{"formula": "Sb₂SeSn₄Te", "sg": "Fmm2", "xc": "r2SCAN+rVV10", "bare plasma frequency ωpl [eV]": 4.63, "RMS Fermi velocity [×10⁵ m/s]": 7.11, "ρ0 × λ [×10⁻¹⁶ Ω m²]": 19.1, "plasma frequency along the direction where it is lowest [eV]": 3.98, "maximum plasma frequency [eV]": 5.70, "best-axis ρλ [×10⁻¹⁶ Ω m²]": 15.0}
{"formula": "TiIr4Zn3", "sg": "I4/mmm", "xc": "r2SCAN", "bare plasma frequency ωpl [eV]": 5.52, "RMS Fermi velocity [×10⁵ m/s]": 7.04, "ρ0 × λ [×10⁻¹⁶ Ω m²]": 11.6, "plasma frequency along the direction where it is lowest [eV]": 5.35, "maximum plasma frequency [eV]": 5.60, "best-axis ρλ [×10⁻¹⁶ Ω m²]": 11.4}
{"formula": "Ag₃MnS₄", "sg": "I4̄2m", "xc": "r2SCAN", "bare plasma frequency ωpl [eV]": 1.40, "RMS Fermi velocity [×10⁵ m/s]": 2.23, "ρ0 × λ [×10⁻¹⁶ Ω m²]": 59.7, "plasma frequency along the direction where it is lowest [eV]": 1.36, "maximum plasma frequency [eV]": 1.48, "best-axis ρλ [×10⁻¹⁶ Ω m²]": 56.9}
{"formula": "MgSnZn₄", "sg": "F4̄3m", "xc": "r2SCAN", "bare plasma frequency ωpl [eV]": 8.54, "RMS Fermi velocity [×10⁵ m/s]": 12.0, "ρ0 × λ [×10⁻¹⁶ Ω m²]": 8.46}